Nb2CAs MAX phase, r2SCAN structure by LAK => product ρλ of resistivity and mean free path (constant mean free path, along a) 14.0 ×10⁻¹⁶ Ω m², product ρλ of resistivity and mean free path (constant mean free path, along c) 10.8 ×10⁻¹⁶ Ω m², product ρλ of resistivity and mean free path (constant mean free path, from the conductivity's mean over directions) 12.8 ×10⁻¹⁶ Ω m²
InGaZnO4 (space group P2/m), W on In's site next to a vacancy of Ga, Ga and Zn ordered in rows, charge +1, spin 1/2, on the In site with 6 O at a mean 2.19 Å, about C1 symmetry, nucleus: Zn with 4 O at 1.95 to 2.00 Å, 1.96 Å from the atom with the most spin by hybrid DFT (HSE06) (remark: not fully relaxed; the isotropic part lacks core polarization) => isotropic ⁶⁷Zn hyperfine coupling a -18.4 MHz, axial ⁶⁷Zn hyperfine coupling b (A∥ = a + 2b) -2.01 MHz
monoclinic hafnium dioxide (space group P21/c, monoclinic), pair made of a Ti atom occupying a Hf lattice site and an O vacancy, charge -1, spin 1/2, on the O site with 3 Hf at a mean 2.08 Å, about C1 symmetry, nucleus: O with 3 Hf at 2.10 to 2.18 Å and 1 Ti at 2.41 Å, 2.41 Å from the atom with the most spin by hybrid DFT (HSE06) => net p spin on the atom (in its PAW sphere) 0.001 electrons
gas-phase protolysis Rh(Me-amd)(CO)2 + HI → RhI(CO)2 + HMe-amd, HMe-amd: N,N'-dimethylacetamidine, Me-amd: N,N'-dimethylacetamidinate by collision-limit rate theory on ωB97M-V//ωB97X-D3(BJ) (remark: this method missed its lab check on rates; no saddle was found, and the real rate may be far lower; the pair may be trapped as a complex) => log10 of an upper bound on the rate constant in cm³ molecule⁻¹ s⁻¹ (100 °C, high-pressure limit) -9.9, log10 of an upper bound on the rate constant in cm³ molecule⁻¹ s⁻¹ (200 °C, high-pressure limit) -9.7, log10 of an upper bound on the rate constant in cm³ molecule⁻¹ s⁻¹ (300 °C, high-pressure limit) -9.6, log10 of an upper bound on the rate constant in cm³ molecule⁻¹ s⁻¹ (400 °C, high-pressure limit) -9.5
clean molybdenum (110) surface, reaction MoO2(acac)2 → MoO(acac)2* + O* (MoO2(acac)2 = bis(acetylacetonato)dioxomolybdenum) at a full inhibitor layer of acetylacetone (enol) (bound by Hacac → C5H7O2* + ½ H2; 3.3 per nm²), 1.54 nm² cell, gas at 10 Pa by transition-state theory on rev-vdW-DF2//r2SCAN+rVV10 (remark: not checked against measurements; from a constrained structure, not a true saddle; the inhibitors move aside, over an unknown barrier; the product can fall back, so it assumes a further step that takes 1 s; the top may be a constrained point on the way into the layer; with estimated vibrations) => log10 of the net rate per site in s⁻¹, ignoring competing reactions (150 °C) -15.8, log10 of the net rate per site in s⁻¹, ignoring competing reactions (250 °C) -16.4, log10 of the net rate per site in s⁻¹, ignoring competing reactions (350 °C) -16.7
cubic Li2CuSn (space group F-43m, cubic), r2SCAN structure by r2SCAN + SOC + Boltzmann transport with a constant mean free path (remark: the same calculation in r2SCAN missed its lab check) => ordinary weak-field Hall coefficient at 295 K (negative if electron-like) 2.19 ×10⁻¹⁰ m³/C
OH-terminated 4H-SiC(0001) (one OH per surface Si atom), reaction O-H* + MoO2Cl2 → O-MoO2Cl* + HCl, 0.98 nm² cell by HSE06-D3(BJ)//r2SCAN+rVV10 (remark: r2SCAN+rVV10 missed its lab check on barriers; a higher saddle may lie on the way; a lower path may exist; on the hexagonally stacked one of this polytype's two terraces) => activation barrier (from the adsorbed state) 0.66 eV, transition-state energy (relative to the separated reactants) 0.15 eV
Pt in place of one Co atom 0.2 Å below the Al/Co-terminated CoAl(110) surface by rev-vdW-DF2 (remark: this method missed its lab check on pure metals) => substitution energy (Pt taken from solid Pt, Co returned to ferromagnetic solid Co) -1.59 eV, segregation energy (from the like site 4.1 Å deep, negative if this site is favored) -1.04 eV
formation of Pt(C2H5)(CH3)2I from Pt(CH3)2 and CH3CH2I by gas-phase oxidative addition by ωB97X-D3(BJ) => Hirshfeld charge on the Pt in the first reactant 0.17 e, C-I distance (reacting bond in the second reactant) 2.13 Å, C-I Mayer bond order (reacting bond in the second reactant) 1.03, Hirshfeld charge on the C at the reaction site in the second reactant -0.08 e
α-cristobalite SiO2(101) with 4.9 Q³ silanols/nm², O atom (in Cl3H2HfO3Zr; bonded to H and Zr; accepting an H bond from O) of the adsorbed product of the step Zr-O-H* + HfCl4 → Zr-O-HfCl3* + HCl (earlier: ZrCl4 binds at O-H and loses Cl as HCl, then H2O replaces the grafted group's Cl with OH, releasing HCl (three times)), coverage 0.61 per nm² by r2SCAN on r2SCAN+rVV10 geometries (remark: the product may have lower forms) => Bader charge of O (ground state) -1.30 e, Bader charge of O (with the core hole, counting its charge) -0.93 e, adsorbate's gain of Bader electrons with the core hole (which overstates the charge transfer) 0.16
Al2O3 (amorphous, bare surface), surface Al atom (bonded to H and 3 O; level with the adsorbate-free surface's top heavy atom) beside reacted SiH4 (split into SiH3 (on O) and H (on Al)), coverage 0.90 per nm² by r2SCAN+rVV10 (remark: one small patch, and a learned potential made the glass; other products may be lower) => bond length Al-H 1.58 Å, shortest bond length Al-O 1.72 Å, longest bond length Al-O 1.86 Å
gas-phase reaction Zn(thd)2 → Zn(thd) + thd, thd: 2,2,6,6-tetramethyl-3,5-heptanedionato by PBE0-D3(BJ) => Zn-O distance to the leaving ligand in the reactant 1.931 Å, total Wiberg-Mayer bond order to the leaving ligand 0.42, Bader charge on the leaving ligand in the reactant -0.69 e, electronic dissociation energy to unrelaxed fragments 473 kJ/mol
NH2/NH-terminated a-Si3N4 (4.3 NH2 nm⁻², 4.3 NH nm⁻²), etch step (*N)2SiF2 + HF(g) → (*N)SiF3 + *NH (HF breaking the Si-N back bond, with a neighbouring group of the surface as the proton's relay; once the site has reacted with 1 HF; the site also has a dative bond to *NH), at the Si that starts bonded to F at 1.64, F at 1.68, N at 1.86, N at 1.96 and N at 1.97 Å, whose 1.86 Å bond breaks, 1.16 nm² cell by RPBE//r2SCAN+rVV10 (remark: not checked against measurements; its edge-sharing tetrahedra may be unusually reactive; one patch of a glass that a learned potential made; one site of one small amorphous model; other bonds change too; the surface is metastable, as it has a lower form) => reaction energy (from the separated reactants to the product) -3.62 eV
an isolated pair of neutral Fe and Au atoms, lowest electronic state found, head-on collision, by centre-of-mass energy by scalar-relativistic PBE0 (remark: not checked against measurements) => distance of closest approach (at 1 eV) 1.868 Å, distance of closest approach (at 3 eV) 1.773 Å, distance of closest approach (at 10 eV) 1.594 Å, distance of closest approach (at 30 eV) 1.371 Å, distance of closest approach (at 100 eV) 1.098 Å, distance of closest approach (at 300 eV) 0.868 Å
5L WSe2 (AbA/BaB/AbA/BaB/AbA stacking), sites lettered from the bottom, anions in capitals by r2SCAN+rVV10 (remark: not checked against measurements) => valence band maximum relative to the vacuum above (at Γ) -5.071 eV, share of the valence band maximum on layer 1 from the bottom 5 %, share of the valence band maximum on layer 2 from the bottom 26 %, share of the valence band maximum on layer 3 from the bottom 38 %, share of the valence band maximum on layer 4 from the bottom 26 %, share of the valence band maximum on layer 5 from the bottom 5 %
N in-diffusion at Ni/Si-terminated NiSi(111), axes b < a < c, the most weakly bound atom of an adsorbed layer of 5.2 N atoms/nm² (4 per cell), with the others left on the surface, from its most stable site up to 2.15 Å deep to that 2.15 to 4.3 Å deep by RPBE on rescaled rev-vdW-DF2 geometries (remark: not checked against measurements; the layer reconstructs the surface, and other reconstructions may be lower) => overall barrier (without zero-point energy) 1.46 eV